Formula	Space group	Theory	Lattice constant a [Å]	Lattice constant c [Å]	Density [g/cm³]	Mean distance to the nearest neighbour [Å]	Shortest distance between two atoms [Å]
RaCa2As2	P-3m1	HSE06	4.916	8.195	4.415	3.081	2.961